hexagonal yttrium ruthenium aluminum arsenide (YRu₃AlAs) (space group P-6m2) / RPA@r2SCAN (remark: doubtful: it includes the strain energy of another functional's geometry) / ΔEf -0.43 eV per atom
α-Zn₃P₂, -2.4% uniaxial strain parallel to [001] / mBJ / calculated band gap Eg 1.18 eV; vs observed: unstrained Zn3P2 (tetragonal, P42/nmc): band gap = 1.5 eV (direct)
tetragonal TeO₂Br₂ (space group P4/mmm) / DFT-r2SCAN / mean atomic volume 24.1 Å³/atom
tetragonal ordered HgSe₀.₅S₀.₅ (space group P-4m2) / DFT (LDA) / ΔEf -0.25 eV per atom
orthorhombic intermetallic CrMnIrNi (space group Pmmm) / WC (remark: not the ground state; doubtful) / density of states within about 0.2 eV of the Fermi energy 1.063 states/eV per atom / average Fermi velocity 2.968 10⁵ m/s
rhombohedral barium lanthanum iron oxide (BaLa₂FeO₆) (space group R-3), in the BaSc₂FeO₆ lattice / DFT-PBEsol / net spin moment 0.20 μB/atom
tetragonal lanthanum ruthenium gallium silicide (La₂Ru₂GaSi) (space group P4mm) / OFR2 / density of states within about 0.2 eV of the Fermi energy 0.816 states/eV per atom
cubic intermetallic MnRhCoAl (space group P-43m) / DFT-r2SCAN / bulk modulus K 165 GPa